DFT results

DFT-PBEsol gives CaCdOS (P63mc) (fixed CaZnOS cell) a modulus of rigidity (Hill average) of 25.69 GPa, a Hill-averaged Young's modulus of 71.84 GPa, a C11 of 162.3 GPa, a C12 of 101.2 GPa and a C13 of 101.3 GPa.
PET-MAD-S 1.6+D3(BJ) (machine-learned potential) predicts that C7H3F2P (P21/m) has a modulus of rigidity (Hill average) of 3.93 GPa, a Hill-averaged Young's modulus of 10.06 GPa and a VRH Poisson's ratio of 0.282.
DFT-PBEsol gives BaBiAsO6 (P312) a modulus of rigidity (Hill average) of 38.20 GPa, a Hill-averaged Young's modulus of 100.6 GPa, a C11 of 189.0 GPa, a C12 of 97.36 GPa and a C13 of 49.78 GPa.
DFT-PBEsol predicts that Rb5AgO2Te (P4/mmm) (fixed Cs5AgO2Te cell) has a modulus of rigidity (Hill average) of 7.13 GPa, a Hill-averaged Young's modulus of 17.63 GPa, a C11 of 20.19 GPa, a C12 of 3.52 GPa and a C13 of 6.93 GPa.